{"compound": "gallium vacancy near the heterointerface of pseudomorphic Al0.25Ga0.75N grown on GaN(0001)", "system": "6.1 Å into the Al0.25Ga0.75N from interface 2, the N face, (000-1), of GaN against Al0.25Ga0.75N, at a site bonded to 4 N", "method": "hybrid DFT (HSE06)", "remark": "one site in one model; this method missed its lab check", "vertical level above valence band of GaN (charge -2 to -3) [eV]": 2.81, "relaxation energy after the vertical transition (charge -2 to -3) [eV]": 0.73, "vertical level above valence band of GaN (charge -3 to -2) [eV]": 1.53, "relaxation energy after the vertical transition (charge -3 to -2) [eV]": 0.56, "mass-weighted displacement ΔQ between the charge states (-2/-3) [amu^½ Å]": 1.6}
{"compound": "tungsten (W)", "space_group": "Im-3m, No. 229", "system": "ordered alloy with Os on 1 of 16 W sites, neutral W15Os cell of symmetry Pm-3m, in tension along [100], other stresses relaxed", "method": "RPBE", "true tensile stress (at 1% tensile strain) [GPa]": 3.53, "true tensile stress (at 2.5% tensile strain) [GPa]": 8.34, "true tensile stress (at 5% tensile strain) [GPa]": 15.1, "true tensile stress (at 7.5% tensile strain) [GPa]": 20.2, "true tensile stress (at 10% tensile strain) [GPa]": 23.4, "true tensile stress (at 12.5% tensile strain) [GPa]": 24.0}
{"compound": "amorphous mixed oxide of indium, gallium and zinc in the atomic proportions 1:2:1", "system": "Ga atom (bonded to 4 O; 2.55 Å from the defect) at interstitial H (charge -1; as H on metal; nearest metals Zn at 1.7 Å, Ga at 1.9 Å, Zn at 2.4 Å, Ga at 2.5 Å and In at 3.4 Å)", "method": "HSE06 on r2SCAN geometries", "remark": "such values missed their lab check; a learned potential made the glass; usually not the lowest form at this charge", "quadrupole coupling C_Q of ⁷¹Ga [MHz]": 17.6}
{"compound": "a-InGaZnO4 terminated by OH at an areal density of 6.9 nm⁻²", "system": "band of the Ga-O stretch of OH bonded to Ga (the higher in wavenumber of 2 such; one mode per cell) at the reacting site before the step O-H* + WF6 → O-WF5* + HF, 1.2 nm² cell", "method": "rev-vdW-DF2", "remark": "one small patch, and a learned potential made the glass", "mean length of the stretching bonds [Å]": 1.807}
{"compound": "180° domain wall on (11-20) in R3c LiNbO3", "system": "the Y wall, at -3% biaxial strain across the polar axis", "method": "DFT (r2SCAN)", "wall width 2ξ of a tanh profile [Å]": 2.5}
{"compound": "aqueous Si-O scission with OH⁻ as the etching species (Si(OH)F2-OSiH3 cluster for SiO2)", "system": "2 further explicit waters, etchant at 1 mol/L, associative path", "method": "PBE0-D3(BJ)/SMD//B3LYP-D4", "remark": "this method missed its lab check", "Gibbs energy of the reactant complex relative to the separated reactants (25 °C) [kJ/mol]": -48.1, "Gibbs energy of the first transition state relative to the separated reactants (Si-O forms and 2 H transfers, 25 °C) [kJ/mol]": 5.4, "Gibbs energy of the intermediate relative to the separated reactants (adduct, 25 °C) [kJ/mol]": -60.4, "Gibbs energy of the second transition state relative to the separated reactants (Si-O breaks, 25 °C) [kJ/mol]": -12.3, "Gibbs energy of the product complex relative to the separated reactants (25 °C) [kJ/mol]": -50.4}
{"compound": "gas-phase ligand-exchange reaction AlH(CH3)2 + SnCl4 → AlH(CH3)Cl + Sn(CH3)Cl3", "method": "ωB97M-V//ωB97X-D3(BJ)", "remark": "not checked against measurements", "reaction enthalpy at 298 K [kJ/mol]": -101.1, "Gibbs energy of reaction at 100 °C and 1 bar [kJ/mol]": -106.1, "Gibbs energy of reaction at 200 °C and 1 bar [kJ/mol]": -107.5, "Gibbs energy of reaction at 300 °C and 1 bar [kJ/mol]": -108.9, "Gibbs energy of reaction at 400 °C and 1 bar [kJ/mol]": -110.3}
{"compound": "single Hf adatom at a square-microfacet (A-type) step on the Re(0001) surface", "method": "transition-state theory on r2SCAN+rVV10", "remark": "this method missed its lab check on barriers; the prefactor is assumed, and may be tenfold off", "rate per path of descending the step by exchange (25 °C) [s⁻¹]": 0.055, "rate per path of descending the step by exchange (100 °C) [s⁻¹]": 27, "rate per path of descending the step by exchange (250 °C) [s⁻¹]": 32000, "rate per path of descending the step by exchange (400 °C) [s⁻¹]": 1.6e+06}
{"compound": "Al3GaP4", "space_group": "P-43m, No. 215", "system": "iodine at the phosphorus position, an ordered alloy", "method": "hybrid DFT (HSE06)", "distance from the I atom to its nearest neighbour, Al (charge +2) [Å]": 2.75, "displacement of the I atom from the lattice site (charge +2) [Å]": 0.02, "distance from the I atom to its nearest neighbour, Al (charge 0) [Å]": 2.72, "displacement of the I atom from the lattice site (charge 0) [Å]": 0.10}
{"compound": "N adatom on the Si-terminated tetragonal WSi2(112) surface", "system": "the most weakly bound atom of an adsorbed layer of 4.8 N atoms/nm² (4 per cell), with the others left on the surface, most stable site", "method": "rev-vdW-DF2", "largest displacement of a host atom (in the cell, from all its N atoms together) [Å]": 0.50, "strain energy of the host lattice (in the cell, from all its N atoms together) [eV]": 2.16}
{"compound": "amorphous Ga-Zn oxide (Ga:Zn = 1:5)", "system": "Zn atom (with a share of the trapped electrons; neighbours O at 1.94, 2.04 and 2.08 Å; nearest metal Zn at 2.40 Å; 4.01 Å from the defect) at interstitial H (charge -1; as a hydroxyl; nearest metals Zn at 2.3 Å, Zn at 2.3 Å, Ga at 2.4 Å, Zn at 2.4 Å and Zn at 2.6 Å)", "method": "LAK ΔSCF on r2SCAN geometries", "remark": "not checked against measurements; a learned potential made the glass; it may ionize in a larger cell; metals trap two of the electrons, and in HSE06 such forms are almost never as stable as charge +1; without the cell's charged background, about 0.2 eV higher per unit of positive charge", "core-level Zn 2p binding-energy shift (relative to its element's mean in the defect-free film) [eV]": -0.67}
{"compound": "gaseous SbHBr", "system": "name: bromohydridoantimony", "method": "binary-encounter-Bethe (BEB) theory on Hartree-Fock orbitals with an ωB97M-V threshold", "remark": "this method missed its lab check", "peak total electron-impact ionization cross section [Å²]": 9.34}
{"compound": "Ti at the coincidence interface of Rh(111) with Ti(0001)", "system": "one solute atom per 1.00 nm², matched at 16:13 surface cells, rotated by 13.9°, Ti strained by 1.6% and 1.6%", "method": "DFT (r2SCAN)", "remark": "not checked against measurements; an idealized interface, with no sites tried inside the Ti; the conductor would break within itself first", "free-surface segregation energy from a substitutional site in bulk Rh (negative if bound) (solute on the Rh fracture surface) [eV]": -0.30}
{"compound": "monoclinic hafnium oxide", "space_group": "P21/c, No. 14", "system": "niobium at the hafnium position adjacent to sulfur at the oxygen position, charge 0, spin 1/2, on the O site with 3 Hf at a mean 2.08 Å, about C1 symmetry, nucleus: O with 1 Nb at 2.11 Å and 3 Hf at 2.15 to 2.24 Å, 2.11 Å from the atom with the most spin, the lower in isotropic coupling's size of 2 such", "method": "r2SCAN on HSE06 geometries", "quadrupole coupling eQVzz/h of ¹⁷O [MHz]": 1.04, "net spin on the atom (in its Voronoi cell) [electrons]": 0.022}
{"compound": "layered hexagonal (held flat) ZnO with S on 4.17% of the anion sites", "system": "stress-free, Zn48O46S2 cell", "method": "r2SCAN+rVV10", "remark": "not checked against measurements", "energy relative to the wurtzite phase [meV per formula unit]": 131.0}
{"compound": "the gas-phase dissociative electron attachment e⁻ + WCl5(OSiMe3) → WCl4(OSiMe3)⁻ + Cl", "method": "PBE0-D3(BJ)//ωB97X-D3(BJ)", "remark": "not checked against measurements", "thermochemical threshold energy at 0 K [eV]": -0.35}
{"compound": "amorphous ternary oxide containing gallium and zinc in a mole ratio of 5 to 1", "system": "Ga atom (bonded to 4 O; 3.01 Å from the defect) at an O vacancy holding two H (charge 0; as two H on metals; the missing O was bonded to 3 Ga; nearest metals Ga at 1.7 Å, Ga at 1.9 Å, Ga at 2.1 Å, Zn at 2.9 Å and Ga at 3.0 Å)", "method": "HSE06 on r2SCAN geometries", "remark": "such values missed their lab check; a learned potential made the glass", "quadrupole coupling C_Q of ⁷¹Ga [MHz]": 17.8}
{"compound": "amorphous mixed oxide of indium, gallium and zinc in the atomic proportions 3:1:2", "system": "Zn atom (bonded to 4 O; 3.38 Å from the defect) at an O vacancy holding two H (charge 0; as two H on metals; the missing O was bonded to 1 In and 2 Zn; nearest metals Zn at 2.0 Å, In at 2.0 Å, Zn at 2.3 Å, In at 3.2 Å and Ga at 3.5 Å)", "method": "LAK on r2SCAN geometries", "remark": "such values missed their lab check; a learned potential made the glass", "quadrupole coupling C_Q of ⁶⁷Zn [MHz]": -30.6}
{"compound": "SiH2(NEt2)2 adsorbed on bare GaN(10-10)", "system": "coverage 0.55 per nm², intact", "method": "r2SCAN+rVV10", "remark": "partly dissociated, with a bond stretched by over 18%", "shortest bond from adsorbate N to surface Ga [Å]": 1.96, "shortest bond from adsorbate Si to surface N [Å]": 1.76, "largest change in Si-N bond length on adsorption [Å]": 0.426, "largest change in C-N bond length on adsorption [Å]": 0.041, "largest change in Si-H bond length on adsorption [Å]": -0.013}
{"compound": "ferroelectric Pca2_1 HfO2(001) film sandwiched between N-terminated TaN(111) electrodes under short-circuit conditions", "system": "8 cation planes thick, rock-salt TaN strained to fit the film, abrupt single-domain model, polarization counted from cubic fluorite", "method": "RPBE on r2SCAN+rVV10 geometries", "remark": "not checked against measurements; an electrode reconstructed", "out-of-plane electric field in the film (negative if it opposes the polarization) [MV/cm]": 11.4}
{"compound": "H/AlN(0001)", "system": "reaction InCH3(g) + H* → InH(CH3)* (insertion in a surface bond) at a surface Al atom, H on three top atoms in four, 1.00 nm² cell", "method": "rev-vdW-DF2//r2SCAN+rVV10", "remark": "not checked against measurements; other bonds change too", "reaction energy (from the separated reactants to the product) [eV]": -2.31}
{"compound": "cadmium selenide (CdSe)", "space_group": "P63mc, No. 186", "system": "Mg on Cd's site at the I2 stacking fault on (0001), charge 0, relative to its site in the bulk", "method": "HSE06 on r2SCAN geometries (VASP)", "remark": "not checked against measurements", "site energy (0.4 Å from the fault's middle towards the cation face, in cubic stacking) [eV]": 0.007, "site energy (3.1 Å from the fault's middle towards the anion face, in cubic stacking) [eV]": 0.002}
{"compound": "transition state for diffusion of C into the Ni-terminated δ-Ni2Si(100) surface", "system": "axes b < a < c, 1.9 C atoms/nm², between its most stable site on the surface and that up to 2.15 Å deep", "method": "rev-vdW-DF2", "remark": "the highest saddle may be that of a move along the surface", "vibrational frequency of C in the fixed host (lower of two modes across the path) [cm⁻¹]": 502, "vibrational frequency of C in the fixed host (higher of two modes across the path) [cm⁻¹]": 527}
{"compound": "H/Ru(0001) (1 ML, fcc hollow)", "system": "surface Ru atom (bonded to 4 H and 9 Ru; 0.1 Å above the adsorbate-free surface's top heavy atom) beside intact adsorbed SO2, coverage 0.99 per nm²", "method": "r2SCAN on r2SCAN+rVV10 geometries", "remark": "a bond of the surface opens", "Bader charge of Ru (ground state) [e]": 0.18, "Bader charge of Ru (with the core hole, counting its charge) [e]": -0.17}
{"compound": "(2×1)-reconstructed Si0.5Ge0.5(100) surface with each dimer atom terminated by one hydrogen atom", "system": "etch step (*Si)GeF3 + HF(g) → *SiH + GeF4(g) (HF breaking the last Ge-Si back bond; once the site has reacted with 2 HF), at the Ge that starts bonded to F at 1.73, F at 1.75, F at 1.75 and Si at 2.39 Å, whose 2.39 Å bond breaks, 1.22 nm² cell", "method": "HSE06-D3(BJ)//r2SCAN+rVV10 with a ωB97M-V cluster correction", "remark": "not checked against measurements; one random arrangement of the alloy", "adsorption energy before reaction (negative if bound) [eV]": -0.36}
{"compound": "added W atom in hydrogenated amorphous silicon carbide with 42% H (SiC:H)", "system": "mean over cells' lowest sites", "method": "DFT (r2SCAN)", "remark": "not checked against measurements; the glass is a bond-switching model; an electronic state is unsure", "transition level above valence band (+1/0) [eV]": 0.57}
{"compound": "α-cristobalite SiO2(101) with 4.9 single silanols per nm²", "system": "reaction O-SnBr3* + NH3 → O-SnBr2(NH2)* + HBr (co-reactant's ligand exchange; following O-H* + SnBr4 → O-SnBr3* + HBr; the grafted Sn is bonded to one O of the surface), 1.63 nm² cell", "method": "HSE06-D3(BJ)//r2SCAN+rVV10 with a CCSD(T) cluster correction", "remark": "not checked against measurements", "adsorption energy before reaction (negative if bound) [eV]": -1.16, "reaction energy (from the separated reactants to the separated products) [eV]": 0.71, "reaction energy (from the separated reactants to the adsorbed products, before desorption) [eV]": 0.34, "desorption energy of the gaseous product [eV]": 0.37}
{"compound": "amorphous HfO2 on amorphous In2O3", "system": "O atom (bonded to 4 In at 2.08 to 2.21 Å; 2.0 Å from the defect's centre; 3.8 Å into the amorphous In2O3 from the interface) at an O vacancy (charge +2; 2.6 Å into the amorphous In2O3 from the interface) in a stack", "method": "PBEsol ΔSCF on HSE06 geometries", "remark": "atoms' shifts narrowly missed their lab check; one small model of the interface; includes a wider rearrangement of the stack", "core-level O 1s binding-energy shift (relative to the same atom without the defect) [eV]": 0.80, "initial-state part of the O 1s shift (relative to the same atom without the defect) [eV]": 0.76, "final-state (screening) part of the O 1s shift (relative to the same atom without the defect) [eV]": 0.04}
{"compound": "zinc blende ZnO with Zr on 2.08% of the cation sites and compensating vacancies on 2.08% of the cation sites", "system": "stress-free, one quasi-random Zn46ZrO48 cell", "method": "HSE06 on r2SCAN+rVV10 geometries", "remark": "this method missed its lab check", "calculated band gap (counting any defect levels) [eV]": 2.4}
{"compound": "amorphous Ga-Zn oxide (Ga:Zn = 1:2)", "system": "Zn atom (neighbours O at 1.91, 1.93, 2.03 and 2.04 Å; nearest metal Zn at 2.92 Å), defect-free, quenched sample 3", "method": "HSE06 ΔSCF on r2SCAN geometries", "remark": "not checked against measurements; a learned potential made the glass", "core-level Zn 2p binding-energy shift (relative to its element's mean in the defect-free film) [eV]": 0.04}
{"compound": "bare m-ZrO2(-111) surface", "system": "C atom (bonded to 2 H and 2 C) of intact adsorbed EtCOOH, coverage 0.75 per nm²", "method": "r2SCAN on r2SCAN+rVV10 geometries", "remark": "at best metastable, as a reacted form is lower; a bond of the surface opens", "Bader charge of C (ground state) [e]": 0.03, "Bader charge of C (with the core hole, counting its charge) [e]": -1.06, "adsorbate's gain of Bader electrons with the core hole (which overstates the charge transfer)": 0.22}
{"compound": "amorphous ternary oxide containing indium and zinc in a mole ratio of 1 to 2", "system": "In atom (bonded to 5 O; 2.57 Å from the defect) at interstitial H (charge +1; as a hydroxyl; nearest metals In at 2.5 Å, In at 2.5 Å, In at 2.6 Å, In at 2.7 Å and In at 3.5 Å)", "method": "DFT (r2SCAN)", "remark": "such values missed their lab check, which had only other elements; a learned potential made the glass; includes a lasting rearrangement of the glass; the sign means little, as η is near 1", "quadrupole coupling C_Q of ¹¹⁵In [MHz]": -197, "field-gradient asymmetry η": 0.98}